First-principles data

crystal	symmetry	functional	result
ordered Rb₁.₅K₀.₅UTe₃	C2/m, monoclinic	HSE06 hybrid DFT	calculated minimum direct energy gap 1.81 eV
rhodium iridium zinc germanide RhIrZn₄Ge₂	P6̄m2, hexagonal	r2SCAN meta-GGA	400–700 nm absorption cross section per volume of a sphere in water in the small-particle limit 12 μm²/μm³; 700–1350 nm absorption cross section per volume of a sphere in water in the small-particle limit 5.4 μm²/μm³
intermetallic ZrRhCuAl	F4̄3m, cubic	r2SCAN meta-GGA	λ at the reflectance dip 650 nm; minimum reflectance of the dip 35 %
intermetallic Pd₄CuAg₃	I4/mmm, tetragonal	r2SCAN meta-GGA	EFG tensor eigenvalue Vzz for Pd -1.63 ×10²¹ V/m²; Pd quadrupolar asymmetry parameter ηQ 0.57; unsigned quadrupole coupling constant (QCC) of Pd 26.0 MHz; frequency of the uppermost Pd NQR line 7.38 MHz; EFG tensor eigenvalue Vzz for Cu -1.08 ×10²¹ V/m²; Cu quadrupolar asymmetry parameter ηQ 0.00
strontium niobium oxide Sr₃Nb₂O₈	R3̄m, rhombohedral	r2SCAN meta-GGA	nearest-neighbour Nb–O distance 1.83 Å; nearest-neighbour Sr–O distance 2.38 Å
intermetallic Zr₂RhPd	Amm2, orthorhombic	r2SCAN meta-GGA	orbital-resolved DOS at EF for Zr 4d (eV⁻¹ per Zr atom) 1.04; orbital-resolved DOS at EF for Rh 4d (eV⁻¹ per Rh atom) 0.28; orbital-resolved DOS at EF for Pd 4d (eV⁻¹ per Pd atom) 0.13
intermetallic Y₃Rh₄In₄	Immm, orthorhombic	r2SCAN meta-GGA	400–700 nm absorption cross section per volume of a sphere in water in the small-particle limit 18 μm²/μm³; 700–1350 nm absorption cross section per volume of a sphere in water in the small-particle limit 5.1 μm²/μm³
intermetallic Sc₂Cu₂Zn	Immm, orthorhombic	r2SCAN meta-GGA	elastic constant C44 18.0 GPa; elastic constant C55 34.0 GPa; elastic constant C66 75.4 GPa
Sc2Te	Pnma	r2SCAN meta-GGA	elastic constant C11 105 GPa; elastic constant C12 53.9 GPa; elastic constant C13 50.6 GPa; elastic constant C22 113 GPa; elastic constant C23 47.6 GPa; elastic constant C33 132 GPa
intermetallic Sc₃Ni₂Zn₃	P6̄2m, hexagonal	r2SCAN meta-GGA	unsigned quadrupole coupling constant (QCC) of Ni 26.4 MHz; frequency of the uppermost Ni NQR line 13.2 MHz; EFG tensor eigenvalue Vzz for Zn 6.31 ×10²¹ V/m²; Zn quadrupolar asymmetry parameter ηQ 0.66; unsigned quadrupole coupling constant (QCC) of Zn 18.6 MHz; frequency of the uppermost Zn NQR line 5.21 MHz
platinum gallium germanide Pt₂GaGe	P2₁/m, monoclinic	r2SCAN meta-GGA	ρλ product along the least favorable axis 50.2 ×10⁻¹⁶ Ω m²
intermetallic TiV₂Pd₈	C2/m, monoclinic	r2SCAN meta-GGA	orbital-resolved DOS at EF for Ti 3d (eV⁻¹ per Ti atom) 0.91; orbital-resolved DOS at EF for V 3d (eV⁻¹ per V atom) 1.68; orbital-resolved DOS at EF for Pd 4d (eV⁻¹ per Pd atom) 0.34